Simulation summary

Compound & Symmetry & Method & Result \\
\hline
VCoB3 & Cmcm & r2SCAN & mean on-site interatomic force constant (IFC) for V 289 N/m; mean on-site interatomic force constant (IFC) for Co 252 N/m; mean on-site interatomic force constant (IFC) for B 286 N/m \\
Cu2HgGeTe3S & Cm & r²SCAN+rVV10 & mean on-site interatomic force constant (IFC) for Cu 68 N/m; mean on-site interatomic force constant (IFC) for Hg 63 N/m; mean on-site interatomic force constant (IFC) for Ge 163 N/m; mean on-site interatomic force constant (IFC) for Te 124 N/m; mean on-site interatomic force constant (IFC) for S 130 N/m \\
Cs3Mo2Cl9 & P63/mmc & r²SCAN+U+rVV10 & mean on-site interatomic force constant (IFC) for Cs 27 N/m; mean on-site interatomic force constant (IFC) for Mo 252 N/m; mean on-site interatomic force constant (IFC) for Cl 77 N/m \\
Rb2NaVOF5 & I4mm & r²SCAN+U & mean on-site interatomic force constant (IFC) for Rb 46 N/m; mean on-site interatomic force constant (IFC) for Na 60 N/m; mean on-site interatomic force constant (IFC) for V 535 N/m; mean on-site interatomic force constant (IFC) for O 262 N/m; mean on-site interatomic force constant (IFC) for F 99 N/m \\
BaCa2O3 & P-3m1 & r2SCAN & mean on-site interatomic force constant (IFC) for Ba 110 N/m; mean on-site interatomic force constant (IFC) for Ca 122 N/m; mean on-site interatomic force constant (IFC) for O 92 N/m \\
BaSrBi2O6 & P21 & r2SCAN & mean on-site interatomic force constant (IFC) for Ba 90 N/m; mean on-site interatomic force constant (IFC) for Sr 95 N/m; mean on-site interatomic force constant (IFC) for Bi 301 N/m; mean on-site interatomic force constant (IFC) for O 111 N/m \\
IrGe4 & P3121 & r2SCAN & mean on-site interatomic force constant (IFC) for Ir 247 N/m; mean on-site interatomic force constant (IFC) for Ge 129 N/m \\
AuRhF6 & R-3 & r2SCAN & mean on-site interatomic force constant (IFC) for Au 261 N/m; mean on-site interatomic force constant (IFC) for Rh 606 N/m; mean on-site interatomic force constant (IFC) for F 126 N/m \\
monoclinic KGdW2O8 & - & r2SCAN & mean on-site interatomic force constant (IFC) for K 34 N/m; mean on-site interatomic force constant (IFC) for Gd 209 N/m; mean on-site interatomic force constant (IFC) for W 826 N/m; mean on-site interatomic force constant (IFC) for O 257 N/m \\
Ba2CoInO5 & P21 & r²SCAN+U & mean on-site interatomic force constant (IFC) for Ba 110 N/m; mean on-site interatomic force constant (IFC) for Co 276 N/m; mean on-site interatomic force constant (IFC) for In 224 N/m; mean on-site interatomic force constant (IFC) for O 136 N/m \\
Co4B6O13 & I-43m & r²SCAN+U & mean on-site interatomic force constant (IFC) for Co 212 N/m; mean on-site interatomic force constant (IFC) for B 501 N/m; mean on-site interatomic force constant (IFC) for O 395 N/m \\
InVF3 & Pm-3m & r²SCAN+U & mean on-site interatomic force constant (IFC) for In 25 N/m; mean on-site interatomic force constant (IFC) for V 229 N/m; mean on-site interatomic force constant (IFC) for F 79 N/m \\
BaC4O4 & I4/mcm & r2SCAN & mean on-site interatomic force constant (IFC) for Ba 94 N/m; mean on-site interatomic force constant (IFC) for C 779 N/m; mean on-site interatomic force constant (IFC) for O 381 N/m \\
Li3TaO4 & P2/c & r2SCAN & mean on-site interatomic force constant (IFC) for Li 54 N/m; mean on-site interatomic force constant (IFC) for Ta 597 N/m; mean on-site interatomic force constant (IFC) for O 222 N/m \\
LiLa4CuO8 & Cmmm & r2SCAN & mean on-site interatomic force constant (IFC) for Li 82 N/m; mean on-site interatomic force constant (IFC) for La 181 N/m; mean on-site interatomic force constant (IFC) for Cu 488 N/m; mean on-site interatomic force constant (IFC) for O 143 N/m \\
Ca4TaN4 & P-1 & r2SCAN & mean on-site interatomic force constant (IFC) for Ca 116 N/m; mean on-site interatomic force constant (IFC) for Ta 580 N/m; mean on-site interatomic force constant (IFC) for N 184 N/m \\
K2NiF6 & Fm-3m & r²SCAN+U & mean on-site interatomic force constant (IFC) for K 37 N/m; mean on-site interatomic force constant (IFC) for Ni 794 N/m; mean on-site interatomic force constant (IFC) for F 151 N/m \\
C12H6MnN2O4 & C2/c & r²SCAN+rVV10 & mean on-site interatomic force constant (IFC) for Mn 132 N/m; mean on-site interatomic force constant (IFC) for C 804 N/m; mean on-site interatomic force constant (IFC) for O 412 N/m; mean on-site interatomic force constant (IFC) for N 608 N/m; mean on-site interatomic force constant (IFC) for H 231 N/m \\
Na4SnS4 & P-421c & r2SCAN & mean on-site interatomic force constant (IFC) for Na 34 N/m; mean on-site interatomic force constant (IFC) for Sn 246 N/m; mean on-site interatomic force constant (IFC) for S 101 N/m \\
SrCo2(PO4)2 & P-1 & r²SCAN+U & mean on-site interatomic force constant (IFC) for Sr 108 N/m; mean on-site interatomic force constant (IFC) for Co 207 N/m; mean on-site interatomic force constant (IFC) for P 1009 N/m; mean on-site interatomic force constant (IFC) for O 340 N/m \\
ZnCrN2 & Pna21 & r2SCAN & mean on-site interatomic force constant (IFC) for Zn 136 N/m; mean on-site interatomic force constant (IFC) for Cr 354 N/m; mean on-site interatomic force constant (IFC) for N 232 N/m \\
CaMnGe & P4/nmm & r2SCAN & mean on-site interatomic force constant (IFC) for Ca 70 N/m; mean on-site interatomic force constant (IFC) for Mn 100 N/m; mean on-site interatomic force constant (IFC) for Ge 106 N/m \\
half-Heusler LiCdAs & F-43m & r2SCAN & mean on-site interatomic force constant (IFC) for Li 29 N/m; mean on-site interatomic force constant (IFC) for Cd 75 N/m; mean on-site interatomic force constant (IFC) for As 110 N/m \\
TiW & Cmmm & r2SCAN & mean on-site interatomic force constant (IFC) for Ti 133 N/m; mean on-site interatomic force constant (IFC) for W 197 N/m \\
Ni5O6 & C2/m & r²SCAN+U & mean on-site interatomic force constant (IFC) for Ni 272 N/m; mean on-site interatomic force constant (IFC) for O 193 N/m \\
Ca2AuBi & Fm-3m & r²SCAN+rVV10 & mean on-site interatomic force constant (IFC) for Ca 57 N/m; mean on-site interatomic force constant (IFC) for Au 13 N/m; mean on-site interatomic force constant (IFC) for Bi 76 N/m \\
AuOCl & R-3 & r2SCAN & mean on-site interatomic force constant (IFC) for Au 405 N/m; mean on-site interatomic force constant (IFC) for O 253 N/m; mean on-site interatomic force constant (IFC) for Cl 102 N/m \\
LaPtGa & Pnma & r2SCAN & mean on-site interatomic force constant (IFC) for La 95 N/m; mean on-site interatomic force constant (IFC) for Pt 76 N/m; mean on-site interatomic force constant (IFC) for Ga 89 N/m \\
L12 LaSn3 & - & r2SCAN & mean on-site interatomic force constant (IFC) for La 77 N/m; mean on-site interatomic force constant (IFC) for Sn 51 N/m \\
SrCo3(PO4)3 & Imma & r²SCAN+U & mean on-site interatomic force constant (IFC) for Sr 91 N/m; mean on-site interatomic force constant (IFC) for Co 211 N/m; mean on-site interatomic force constant (IFC) for P 957 N/m; mean on-site interatomic force constant (IFC) for O 330 N/m \\
Ba2RhTaO6 & P63/mmc & r2SCAN & mean on-site interatomic force constant (IFC) for Ba 98 N/m; mean on-site interatomic force constant (IFC) for Rh 499 N/m; mean on-site interatomic force constant (IFC) for Ta 496 N/m; mean on-site interatomic force constant (IFC) for O 200 N/m \\
rhombohedral Zn2GeO4 & - & r2SCAN & mean on-site interatomic force constant (IFC) for Zn 188 N/m; mean on-site interatomic force constant (IFC) for Ge 586 N/m; mean on-site interatomic force constant (IFC) for O 264 N/m \\